{"compound": "amorphous InGaZnO4", "system": "O atom (neighbours Zn at 2.04 Å (which has 4 O), In at 2.08 Å (5 O), Zn at 2.09 Å (4 O), In at 2.11 Å (5 O); 2.75 Å from the defect) at an O vacancy (charge 0; the missing O was bonded to 2 In and 1 Zn; nearest metals Zn at 1.7 Å, In at 1.8 Å, In at 2.2 Å, Zn at 2.7 Å and Zn at 3.1 Å), broadening of 1 eV, energy axis shifted so the ZnO peak matches experiment", "method": "r²SCAN with a full core hole", "remark": "not checked against measurements; a learned potential made the glass", "peak cross-section of the O K-edge absorption (1st of 3 peaks) [Mb]": 0.58, "peak cross-section of the O K-edge absorption (2nd of 3 peaks) [Mb]": 1.01, "peak cross-section of the O K-edge absorption (3rd of 3 peaks) [Mb]": 0.83}